With scalar-relativistic PBE0, we obtain for an isolated pair of neutral Ar and Ti atoms (lowest electronic state found, spin-unrestricted) (remark: unlike r2SCAN's) a difference between the numbers of majority- and minority-spin electrons at 1.1 Å of 4, a difference between the numbers of majority- and minority-spin electrons at 1.8 Å of 2 and a difference between the numbers of majority- and minority-spin electrons at 2 Å of 2.

Calculations on a homonuclear pair of neutral boron atoms in isolation (lowest electronic state found, spin-unrestricted) with scalar-relativistic r2SCAN yield a difference between the numbers of majority- and minority-spin electrons at 0.05 Å of 0.00, a difference between the numbers of majority- and minority-spin electrons at 0.07 Å of 0.00, a difference between the numbers of majority- and minority-spin electrons at 0.1 Å of 0.00, a difference between the numbers of majority- and minority-spin electrons at 0.125 Å of 0.00, a difference between the numbers of majority- and minority-spin electrons at 0.15 Å of 0.00 and a difference between the numbers of majority- and minority-spin electrons at 0.2 Å of 0.00.

Calculations on an isolated pair of neutral Te and Ba atoms (lowest electronic state found, spin-unrestricted) with scalar-relativistic r2SCAN yield a difference between the numbers of majority- and minority-spin electrons at 0.35 Å of 2, a difference between the numbers of majority- and minority-spin electrons at 0.4 Å of 2, a difference between the numbers of majority- and minority-spin electrons at 0.45 Å of 2, a difference between the numbers of majority- and minority-spin electrons at 0.5 Å of 2, a difference between the numbers of majority- and minority-spin electrons at 0.7 Å of 0.00 and a difference between the numbers of majority- and minority-spin electrons at 0.8 Å of 4.

Calculations on an isolated system of one neutral strontium atom and one neutral bismuth atom (lowest electronic state found, spin-unrestricted) with scalar-relativistic r2SCAN yield a difference between the numbers of majority- and minority-spin electrons at 2.6 Å of 1 and a difference between the numbers of majority- and minority-spin electrons at 2.8 Å of 1.

With scalar-relativistic r2SCAN, we obtain for an isolated system of one neutral zirconium atom and one neutral tellurium atom (lowest electronic state found, spin-unrestricted) a difference between the numbers of majority- and minority-spin electrons at 0.35 Å of 2, a difference between the numbers of majority- and minority-spin electrons at 0.4 Å of 0.00, a difference between the numbers of majority- and minority-spin electrons at 0.45 Å of 0.00, a difference between the numbers of majority- and minority-spin electrons at 0.5 Å of 6, a difference between the numbers of majority- and minority-spin electrons at 0.6 Å of 0.00 and a difference between the numbers of majority- and minority-spin electrons at 0.7 Å of 0.00.

Calculations on an isolated system of one neutral silver atom and one neutral mercury atom (lowest electronic state found, spin-unrestricted) with scalar-relativistic PBE0 (remark: unlike r2SCAN's) yield a difference between the numbers of majority- and minority-spin electrons at 0.5 Å of 3.

Calculations on a homonuclear pair of neutral lanthanum atoms in isolation (lowest electronic state found, spin-unrestricted) with scalar-relativistic r2SCAN (remark: spin-contaminated, so the true ground state's may differ) yield a difference between the numbers of majority- and minority-spin electrons at 1.3 Å of 2, a difference between the numbers of majority- and minority-spin electrons at 2.2 Å of 0.00 and a difference between the numbers of majority- and minority-spin electrons at 2.4 Å of 0.00.

Calculations on an isolated pair of neutral Lu and Pt atoms (lowest electronic state found, spin-unrestricted) with scalar-relativistic PBE0 (remark: unlike r2SCAN's) yield a difference between the numbers of majority- and minority-spin electrons at 0.6 Å of 3.

Calculations on an isolated system of one neutral fluorine atom and one neutral molybdenum atom (lowest electronic state found, spin-unrestricted) with scalar-relativistic r2SCAN yield a difference between the numbers of majority- and minority-spin electrons at 0.2 Å of 1, a difference between the numbers of majority- and minority-spin electrons at 0.25 Å of 1, a difference between the numbers of majority- and minority-spin electrons at 0.3 Å of 1, a difference between the numbers of majority- and minority-spin electrons at 0.35 Å of 1, a difference between the numbers of majority- and minority-spin electrons at 0.4 Å of 1 and a difference between the numbers of majority- and minority-spin electrons at 0.45 Å of 1.

With scalar-relativistic Hartree-Fock, we obtain for an isolated system of one neutral copper atom and one neutral cesium atom (lowest electronic state found, spin-unrestricted) (remark: unlike r2SCAN's) a difference between the numbers of majority- and minority-spin electrons at 0.6 Å of 2.

Calculations on an isolated pair of neutral Si and In atoms (lowest electronic state found, spin-unrestricted) with scalar-relativistic r2SCAN yield a difference between the numbers of majority- and minority-spin electrons at 2 Å of 3 and a difference between the numbers of majority- and minority-spin electrons at 2.2 Å of 3.

With scalar-relativistic r2SCAN, we obtain for an isolated system of one neutral carbon atom and one neutral hafnium atom (lowest electronic state found, spin-unrestricted) (remark: spin-contaminated, so the true ground state's may differ) a difference between the numbers of majority- and minority-spin electrons at 0.25 Å of 0.00, a difference between the numbers of majority- and minority-spin electrons at 0.3 Å of 0.00, a difference between the numbers of majority- and minority-spin electrons at 0.35 Å of 0.00, a difference between the numbers of majority- and minority-spin electrons at 0.6 Å of 0.00 and a difference between the numbers of majority- and minority-spin electrons at 1.2 Å of 0.00.

Calculations on an isolated system of one neutral germanium atom and one neutral barium atom (lowest electronic state found, spin-unrestricted) with scalar-relativistic Hartree-Fock (remark: unlike r2SCAN's) yield a difference between the numbers of majority- and minority-spin electrons at 0.3 Å of 2, a difference between the numbers of majority- and minority-spin electrons at 0.45 Å of 2, a difference between the numbers of majority- and minority-spin electrons at 2.4 Å of 4 and a difference between the numbers of majority- and minority-spin electrons at 2.6 Å of 4.

Calculations on an isolated system of one neutral chromium atom and one neutral rubidium atom (lowest electronic state found, spin-unrestricted) with scalar-relativistic Hartree-Fock (remark: unlike r2SCAN's) yield a difference between the numbers of majority- and minority-spin electrons at 1.2 Å of 5, a difference between the numbers of majority- and minority-spin electrons at 1.3 Å of 5 and a difference between the numbers of majority- and minority-spin electrons at 1.4 Å of 5.

Calculations on an isolated pair of neutral P and Nb atoms (lowest electronic state found, spin-unrestricted) with scalar-relativistic r2SCAN yield a difference between the numbers of majority- and minority-spin electrons at 1.1 Å of 2, a difference between the numbers of majority- and minority-spin electrons at 1.3 Å of 4, a difference between the numbers of majority- and minority-spin electrons at 1.4 Å of 4, a difference between the numbers of majority- and minority-spin electrons at 1.5 Å of 2, a difference between the numbers of majority- and minority-spin electrons at 1.6 Å of 2 and a difference between the numbers of majority- and minority-spin electrons at 1.8 Å of 2.

With scalar-relativistic MP2, we obtain for an isolated system of one neutral silver atom and one neutral platinum atom (lowest electronic state found, spin-unrestricted) (remark: unlike r2SCAN's) a difference between the numbers of majority- and minority-spin electrons at 1.2 Å of 5.